Calculated properties

| compound | space group | theory | elastic-constant Debye temperature T_D [K] |
|---|---|---|---|
| Au₃Zr | I4/mmm | PBEsol | 211.0 |